Computed values

Q: What does BEEF-vdW give for Al_Ge in tetragonal Hf2PdGe2 [P4/mbm, no. 127] (1 in 12)?
A: The D(E) averaged from about 0.4 eV below to about 0.4 eV above E_F is 0.413 states/eV per atom.

Q: What does LDA (VWN) give for N substituting for C in Nb2CSe2 [P-3m1] (25% N)?
A: The D(E) averaged from about 0.4 eV below to about 0.4 eV above E_F is 0.255 states/eV per atom.

Q: What does r2SCAN+SOC give for Ge_Pt in L12 TiPt3 (1 in 24)?
A: The D(E) averaged from about 0.4 eV below to about 0.4 eV above E_F is 0.860 states/eV per atom.

Task: estimate the hybrid DFT (HSE06) result for v_Ca^{×} (site 2 of 3) in rhombohedral Ca5Y3S8 [R-3m, no. 166] (32-atom cell).
Answer: D(E) averaged from about 0.4 eV below to about 0.4 eV above E_F 0.217 states/eV per atom

Q: What does rVV10 give for trigonal NbMo3Se6Te2 [P3m1, no. 156]?
A: The D(E) averaged from about 0.4 eV below to about 0.4 eV above E_F is 0.282 states/eV per atom.

Q: What does DFT (PBEsol) give for cubic ordered Mg0.5Zn0.5Ag [Fm-3m, no. 225]?
A: The D(E) averaged from about 0.4 eV below to about 0.4 eV above E_F is 0.273 states/eV per atom.

Q: What does rVV10 give for trigonal NbMoSeTe3 [P3m1, no. 156]?
A: The D(E) averaged from about 0.4 eV below to about 0.4 eV above E_F is 0.535 states/eV per atom, the degree of spin polarisation around E_F is -5.35 % and the largest atomic spin magnetic moment is 0.352 μB.

Task: estimate the DFT (r2SCAN) result for Si_Ge (site 1 of 5) in monoclinic Ti4GaGe7 [C2, no. 5] (1 in 28).
Answer: D(E) averaged from about 0.4 eV below to about 0.4 eV above E_F 0.271 states/eV per atom

Task: estimate the rev-vdW-DF2 result for Pd_Ni in tetragonal CaNiN [P42/mmc, no. 131] (12.5% Pd).
Answer: D(E) averaged from about 0.4 eV below to about 0.4 eV above E_F 0.482 states/eV per atom

Task: estimate the DFT (r2SCAN) result for Al substituting for Ge in W2GeSi3 [P21/m] (1 in 4).
Answer: D(E) averaged from about 0.4 eV below to about 0.4 eV above E_F 0.202 states/eV per atom

Task: estimate the DFT (PBEsol) result for tetragonal Au3Ag2 [P4/m, no. 83].
Answer: D(E) averaged from about 0.4 eV below to about 0.4 eV above E_F 0.246 states/eV per atom

Q: What does HISS give for Ta_Nb^{×} in tetragonal ordered Ta0.5Nb0.5Ru2Co [P4/mmm, no. 123] (32-atom cell)?
A: The D(E) averaged from about 0.4 eV below to about 0.4 eV above E_F is 0.671 states/eV per atom.

Task: estimate the vdW-DF2 result for v_P^{×} (site 1 of 2) in monoclinic In3Ga3P2Sb4 [Cm, no. 8] (36-atom cell).
Answer: D(E) averaged from about 0.4 eV below to about 0.4 eV above E_F 0.251 states/eV per atom

Task: estimate the hybrid DFT (HSE06) result for Ga_Fe (next to 8 Fe) in D03-ordered Fe3Al (16.7% Ga) (remark: doubtful: the cells may differ in a second way, such as a distortion that only some of them made, so their differences needn't come from the stated change).
Answer: D(E) averaged from about 0.4 eV below to about 0.4 eV above E_F 0.250 states/eV per atom, degree of spin polarisation around E_F -11.66 %, cell spin magnetic moment 12.99 μB and largest atomic spin magnetic moment 2.909 μB

Q: What does optB88-vdW give for tetragonal Hf3Ge2 [P4/mbm, no. 127]?
A: The D(E) averaged from about 0.4 eV below to about 0.4 eV above E_F is 0.672 states/eV per atom.

Q: What does r2SCAN+SOC give for Sc_Ca (3-fold site) in tetragonal Ca8Pt5Au [I-4, no. 82] (1 in 16)?
A: The D(E) averaged from about 0.4 eV below to about 0.4 eV above E_F is 0.433 states/eV per atom.